With DFT (PBEsol), we obtain for a phosphorus atom occupying an oxygen lattice site (P_O) in Hf6O [P-31c] (1 out of 6) a substitution energy E_sub of 4.03 eV.

Calculations on a scandium atom occupying a titanium lattice site (Sc_Ti) in hexagonal titanium diboride (1 out of 8) with DFT (r2SCAN) yield a substitution energy E_sub of 0.70 eV.